Computed values

We ran HSE06 on GaSrSiH (space group P3m1) (-1.2% (10-10) biaxial strain) and found that its calculated minimum direct band gap is 1.690 eV, its E_strained − E_unstrained is 2.113 meV/atom and its average in-plane normal stress (+ tensile, − compressive) is -1.479 GPa.

We ran HSE06 on NbAu2Se (space group R-3m) (remark: without LO-TO splitting) and found that its ω_max(Γ) is 168 cm^-1.

When Sr2Pt3LiAs4 (space group P-4m2) is calculated with HSEsol, the D(E) averaged from about 0.2 eV below to about 0.2 eV above E_F is 0.267 states/eV per atom.

When carbon ditelluride (CTe2) (space group Ibam) (6 GPa) is calculated with HISS, the calculated band gap is 0.00 eV.

When CoTaSe5 (space group Cmcm) is calculated with HSE06, the D(E) averaged from about 0.4 eV below to about 0.4 eV above E_F is 0.333 states/eV per atom.

We ran MS1 on PtSnHfSe6 (space group P3m1) and found that its electron effective mass m* is 0.43 m_0.

We ran HSE06 on Bi4Mg4CaBa (space group Cmme) (at the lattice parameters of BaCaMg4Sb4) and found that its calculated minimum direct band gap is 0.422 eV.

When Ba3PbO4 (space group Cmmm) is calculated with PBEsol, the transverse wave speed c_T in a polycrystalline solid is 2.306 km/s and the Debye characteristic temperature from elastic data is 283.5 K.

We ran r2SCAN+D3(BJ) on Hf2TiTe6 (space group C2/m) (+1% biaxial strain in the (100) plane) and found that its largest Ti–ligand distance in the first coordination shell is 2.803 Å and its (100) out-of-plane strain is -1.020 %.

When dicalcium germanate (Ca2GeO4) (space group I4/mmm) (16 GPa) is calculated with vdW-DF-cx, the reciprocal of the direction-averaged inverse hole effective mass is 1.197 m_0.

When Al4Nb2Lu (space group I4/mmm) is calculated with PBEsol (remark: without LO-TO splitting), the ω_max(Γ) is 398 cm^-1.

We ran PBEsol on Li2BeSn (space group F-43m) and found that its polycrystalline Poisson's ratio ν (Hill average) is 0.168, its polycrystalline P-wave velocity is 5.328 km/s, its transverse wave speed c_T in a polycrystalline solid is 3.367 km/s and its Debye characteristic temperature from elastic data is 451.1 K.